First-principles data

[DFT-r2SCAN] Ag₂SbTe in Amm2: states at the Fermi level per eV per atom of its element (Ag 4d) = 0.060, states at the Fermi level per eV per atom of its element (Sb 5s) = 0.039, states at the Fermi level per eV per atom of its element (Sb 5p) = 0.49, states at the Fermi level per eV per atom of its element (Te 5s) = 0.021, states at the Fermi level per eV per atom of its element (Te 5p) = 0.55
[r²SCAN+rVV10] As₈Se₃ in R3̄m: states at the Fermi level per eV per atom of its element (As 4s) = 0.014, states at the Fermi level per eV per atom of its element (As 4p) = 0.086, states at the Fermi level per eV per atom of its element (Se 4p) = 0.026
[DFT-r2SCAN] Ti₃VPd in Ima2: states at the Fermi level per eV per atom of its element (Ti 3d) = 0.86, states at the Fermi level per eV per atom of its element (V 3d) = 0.86, states at the Fermi level per eV per atom of its element (Pd 4d) = 0.12
[DFT-r2SCAN] Ni₃P₂ in C2/m: states at the Fermi level per eV per atom of its element (Ni 3d) = 0.48, states at the Fermi level per eV per atom of its element (P 3p) = 0.27
[DFT-r2SCAN] Ca₂YAg₂ in P4/mbm: states at the Fermi level per eV per atom of its element (Ca 3d) = 0.32, states at the Fermi level per eV per atom of its element (Y 4d) = 1.06, states at the Fermi level per eV per atom of its element (Ag 4d) = 0.025
[DFT-r2SCAN] Ti₄FeRu in Amm2: states at the Fermi level per eV per atom of its element (Ti 3d) = 0.78, states at the Fermi level per eV per atom of its element (Fe 3d) = 0.37, states at the Fermi level per eV per atom of its element (Ru 4d) = 0.18
[DFT-r2SCAN] Ag₄S₂F in Cmcm: states at the Fermi level per eV per atom of its element (Ag 4d) = 0.13, states at the Fermi level per eV per atom of its element (S 3p) = 0.42, states at the Fermi level per eV per atom of its element (F 2p) = 0.066
[DFT-r2SCAN] Zr₆VBi₂ in P6̄2m: states at the Fermi level per eV per atom of its element (Zr 4d) = 0.80, states at the Fermi level per eV per atom of its element (V 3d) = 0.89, states at the Fermi level per eV per atom of its element (Bi 6s) = 0.005, states at the Fermi level per eV per atom of its element (Bi 6p) = 0.081
[r²SCAN+rVV10] SiSe2F5 in C2/m: states at the Fermi level per eV per atom of its element (Si 3p) = 0.001, states at the Fermi level per eV per atom of its element (Se 4p) = 0.41, states at the Fermi level per eV per atom of its element (F 2p) = 0.007
[DFT-r2SCAN] Ta₂BC in Cmcm: states at the Fermi level per eV per atom of its element (Ta 5d) = 0.52, states at the Fermi level per eV per atom of its element (B 2p) = 0.065, states at the Fermi level per eV per atom of its element (C 2p) = 0.13
[DFT-r2SCAN] MgAl7 in Fm-3m: states at the Fermi level per eV per atom of its element (Al 3p) = 0.22
[DFT-r2SCAN] La₃Ag₄Sn₂Ge₂ in Immm: states at the Fermi level per eV per atom of its element (La 5d) = 0.43, states at the Fermi level per eV per atom of its element (La 4f) = 0.048, states at the Fermi level per eV per atom of its element (Ag 4d) = 0.049, states at the Fermi level per eV per atom of its element (Sn 5s) = 0.016, states at the Fermi level per eV per atom of its element (Sn 5p) = 0.34, states at the Fermi level per eV per atom of its element (Ge 4s) = 0.008
[DFT-r2SCAN] InTi₅Se₂S₆ in C2/m: states at the Fermi level per eV per atom of its element (In 5s) = 0.031, states at the Fermi level per eV per atom of its element (In 5p) = 0.089, states at the Fermi level per eV per atom of its element (Ti 3d) = 0.85, states at the Fermi level per eV per atom of its element (Se 4p) = 0.10, states at the Fermi level per eV per atom of its element (S 3p) = 0.058
[DFT-r2SCAN] YZn₁₁Al in C2/m: states at the Fermi level per eV per atom of its element (Y 4d) = 0.58, states at the Fermi level per eV per atom of its element (Zn 3d) = 0.006, states at the Fermi level per eV per atom of its element (Al 3p) = 0.25
[DFT-r2SCAN] SrNiZrS₃ in Cmcm: states at the Fermi level per eV per atom of its element (Sr 4d) = 0.037, states at the Fermi level per eV per atom of its element (Ni 3d) = 0.27, states at the Fermi level per eV per atom of its element (Zr 4d) = 0.24, states at the Fermi level per eV per atom of its element (S 3p) = 0.045
[r²SCAN+rVV10] Rb₄PaNp₃S₈ in R3̄m: states at the Fermi level per eV per atom of its element (Pa 6d) = 0.41, states at the Fermi level per eV per atom of its element (Pa 5f) = 1.79, states at the Fermi level per eV per atom of its element (Np 6d) = 0.43, states at the Fermi level per eV per atom of its element (Np 5f) = 0.14, states at the Fermi level per eV per atom of its element (S 3p) = 0.035
[DFT-r2SCAN] MgNi3Sn2 in P6/mmm: states at the Fermi level per eV per atom of its element (Ni 3d) = 0.80, states at the Fermi level per eV per atom of its element (Sn 5s) = 0.058, states at the Fermi level per eV per atom of its element (Sn 5p) = 0.37
[DFT-r2SCAN] WPd5Cu4 in P4/mmm: states at the Fermi level per eV per atom of its element (W 5d) = 0.99, states at the Fermi level per eV per atom of its element (Pd 4d) = 0.41, states at the Fermi level per eV per atom of its element (Cu 3d) = 0.21
[r²SCAN+rVV10] La₁₂Co₅Ir in C2/m: states at the Fermi level per eV per atom of its element (La 5d) = 1.03, states at the Fermi level per eV per atom of its element (La 4f) = 0.085, states at the Fermi level per eV per atom of its element (Co 3d) = 0.26, states at the Fermi level per eV per atom of its element (Ir 5d) = 0.15
[DFT-r2SCAN] Ca₁₃Rh₂ in P1̄: states at the Fermi level per eV per atom of its element (Ca 3d) = 0.64, states at the Fermi level per eV per atom of its element (Rh 4d) = 0.10
[r²SCAN+rVV10] YSc₂Te₄ in C2/m: states at the Fermi level per eV per atom of its element (Y 4d) = 0.90, states at the Fermi level per eV per atom of its element (Sc 3d) = 1.11, states at the Fermi level per eV per atom of its element (Te 5s) = 0.003, states at the Fermi level per eV per atom of its element (Te 5p) = 0.063
[DFT-r2SCAN] V₂PtGe in P4/mmm: states at the Fermi level per eV per atom of its element (V 3d) = 0.67, states at the Fermi level per eV per atom of its element (Pt 5d) = 0.31, states at the Fermi level per eV per atom of its element (Ge 4s) = 0.005, states at the Fermi level per eV per atom of its element (Ge 4p) = 0.13
[DFT-r2SCAN] Ba₄Pt₉In₁₃ in P6̄m2: states at the Fermi level per eV per atom of its element (Ba 5d) = 0.49, states at the Fermi level per eV per atom of its element (Pt 5d) = 0.23, states at the Fermi level per eV per atom of its element (In 5s) = 0.063, states at the Fermi level per eV per atom of its element (In 5p) = 0.42
[DFT-r2SCAN] Y6GaS4 in Cmcm: states at the Fermi level per eV per atom of its element (Y 4d) = 0.73, states at the Fermi level per eV per atom of its element (Ga 4s) = 0.016, states at the Fermi level per eV per atom of its element (Ga 4p) = 0.21, states at the Fermi level per eV per atom of its element (S 3p) = 0.054